{"formula": "Ge2AsP", "case": "Si_As center (site 3 of 3) in a sheet, 11.1% Si", "xc": "DFT-LDA", "net spin moment of the cell [μB]": 1, "largest spin moment on one atom [μB]": 0.177}
{"formula": "In3GaAlP4As", "sg": "Cm", "xc": "DFT (PBEsol)", "mean electron mass [m_e]": 0.07}
{"formula": "Ga3AlN4", "sg": "Cmm2", "case": "under +1% of biaxial strain in the (110) plane", "xc": "HSE06@PBE", "computed widest gap near the Fermi level [eV]": 3.654, "computed gap between filled and empty levels [eV]": 3.654, "experiment": "Al0.25Ga0.75N (alloy): optical gap = 4.2 eV (film, nanostructure, 10 K, approximate absorption edge, waveguide layer in GaN quantum dot heterostructure, photoluminescence excitation)"}
{"formula": "gallium aluminum phosphide Ga2AlP3", "sg": "P3m1", "xc": "PET-OMAD-S (machine-learned potential)", "energy of formation [eV/atom]": -0.46}
{"formula": "yttrium scandium aluminum oxide YScAl2O6", "sg": "R3", "xc": "r2SCAN+rVV10", "remark": "doubtful", "hole mass (harmonic mean over directions) [m_e]": 1.316}
{"formula": "Hf2CSn MAX phase", "case": "V_Hf^0 center, 32-atom cell, from the pure elements", "xc": "SevenNet-0 (machine-learned potential)", "defect formation energy [eV]": 3.73}
{"formula": "tantalum molybdenum nitride TaMoN2", "sg": "P-3m1", "xc": "DFT (PBE)", "energy of formation [eV/atom]": -0.67}
{"formula": "wurtzite AlAs", "sg": "P63mc", "case": "(10-10) surface, 3.5 Å film", "xc": "DFT (PBEsol)", "ionization energy [eV]": 5.64, "experiment": "AlAs (F-43m): ionisation energy = 6 eV"}
{"formula": "K3GaP2", "sg": "C2/c", "xc": "DFT (PBE)", "remark": "without LO-TO splitting", "top optical phonon [cm-1]": 462}
{"formula": "Ge2BiSbTe4Se", "sg": "Cm", "xc": "DFT (PBEsol)", "remark": "doubtful: it includes the strain energy of another functional's geometry", "energy of formation [eV/atom]": -0.09}
{"formula": "In2PAs", "sg": "Cm", "xc": "DFT (PBEsol)", "remark": "doubtful: it includes the strain energy of another functional's geometry", "energy of formation [eV/atom]": -0.20}
{"formula": "Pt-Ag-Zn compound Pt2AgZn", "sg": "Pmmm", "case": "under +1% of biaxial strain in the (100) plane ({100} on the underlying tetragonal axes)", "xc": "vdW-DF-C09", "density of states within about 0.4 eV of the Fermi level [states/eV per atom]": 0.371}
{"formula": "rock-salt lutetium monoselenide", "sg": "Fm-3m", "xc": "DFT (PBEsol)", "density of states within about 0.2 eV of the Fermi level [states/eV per atom]": 0.461, "mean Fermi velocity [10⁵ m/s]": 8.766}
{"formula": "tantalum niobium carbide Ta2NbC3", "sg": "P-3m1", "case": "(10-10) facet, 8.2 Å film", "xc": "DFT (PBE)", "density of states within about 0.2 eV of the Fermi level [states/eV per atom]": 0.374}
{"formula": "Zr2VCoH6", "sg": "Amm2", "xc": "DFT (PBE)", "density of states within about 0.2 eV of the Fermi level [states/eV per atom]": 0.441, "spin polarisation near the Fermi level [%]": -15.64, "largest spin moment on one atom [μB]": 0.640}
{"formula": "WSiC2", "sg": "R3m", "xc": "PET-OMat-S (machine-learned potential)", "volume [Å³/atom]": 11.7}
{"formula": "B3SbAs2 (010) surface", "sg": "Imm2", "case": "15.7 Å film", "xc": "PET-OMat-S (machine-learned potential)", "surface energy [J/m2]": 1.48}
{"formula": "SnGeSi2O8", "sg": "P3", "xc": "DFT (PBEsol)", "mean electron mass [m_e]": 0.57}
{"formula": "Zn10S6Te3Se", "sg": "P1", "xc": "DFT (PBEsol)", "volume [Å³/atom]": 21.9}
{"formula": "hexagonal tungsten bronze-type aluminum fluoride", "case": "Pb_Al center (site 1 of 2), 1 in 6", "xc": "SevenNet-l3i5 (machine-learned potential)", "substitution energy [eV]": 6.97}
{"formula": "GaBAs2", "sg": "P-4m2", "case": "C_B center, 1 in 8", "xc": "DFT (PBE)", "lattice constant a [Å]": 3.707, "lattice constant c [Å]": 5.433, "mean distance from the doped site to its 4 nearest neighbours [Å]": 2.174, "change in volume per atom [%]": 0.343}
{"formula": "Al-Cu compound Al2Cu", "sg": "P-3m1", "case": "Zn_Al center, 1 in 18", "xc": "r2SCAN meta-GGA", "remark": "doubtful: it includes the strain energy of another functional's geometry", "substitution energy [eV]": 0.20}
{"formula": "rock-salt indium nitride (001) surface", "sg": "Fm-3m", "case": "11.8 Å film", "xc": "RPBE", "remark": "doubtful", "density of states within about 0.2 eV of the Fermi level [states/eV per atom]": 0.112}
{"formula": "AlIn7P6As2", "sg": "C2", "xc": "PBE+rVV10L", "remark": "doubtful: it includes the strain energy of another functional's geometry", "energy of formation [eV/atom]": -0.24}
{"formula": "bismuth titanium molybdenum oxide Bi2TiMoO8", "sg": "C2", "xc": "mBJ", "computed widest gap near the Fermi level [eV]": 2.142, "computed gap between filled and empty levels [eV]": 2.142}
{"formula": "indium gallium sulfide InGaS2", "sg": "P3m1", "case": "sheet, 4 layers", "xc": "PBE+D3(BJ)", "cleavage energy [J/m2]": 0.31}
{"formula": "gold (Au)", "case": "(111) facet, 11.8 Å film", "xc": "PBEsol+D3(BJ)", "density of states within about 0.2 eV of the Fermi level [states/eV per atom]": 0.299}
{"formula": "vanadium cadmium mercury germanide V12CdHgGe2", "sg": "Fm-3", "xc": "DFT (PBE)", "volume [Å³/atom]": 14.4}
{"formula": "HT-lithium cobalt oxide", "case": "V_O^0 center, 28-atom cell", "xc": "HSEsol", "computed widest gap near the Fermi level [eV]": 2.673, "computed gap between filled and empty levels [eV]": 2.673}
{"formula": "molybdenum disilicide (MoSi2)", "sg": "Fmmm", "case": "under +0.75% of biaxial strain in the (110) plane", "xc": "DFT (PBE)", "lattice constant a [Å]": 4.536, "lattice constant b [Å]": 4.582, "lattice constant c [Å]": 7.928}
{"formula": "Sb2SeTe2", "case": "Br_Se center in a sheet, under +0.75% of biaxial strain in its plane, 25% Br", "xc": "DFT (PBEsol)", "remark": "doubtful: the moment doesn't fit the electron count, so bands are partly filled on this k-mesh", "net spin moment of the cell [μB]": 0.558, "largest spin moment on one atom [μB]": 0.029}
{"formula": "BaCaHfZrO6", "sg": "I-4", "xc": "r2SCAN meta-GGA", "remark": "doubtful: the cell and its end members may not have kept one structure", "energy of mixing from BaCaZr2O6 and BaCaHf2O6 in the I-42m structure [meV/atom]": 0.198}